DFT results

r²SCAN predicts that Si occupying Ni sites at a symmetric tilt boundary in CsCl-type NiAl (Σ = 5, boundary plane (310), tilt axis [001]) (1.29 solute atoms per nm²) (remark: not checked against measurements) has a segregation energy from the same sort of site in bulk NiAl (negative if bound) (most stable site) of -1.57 eV.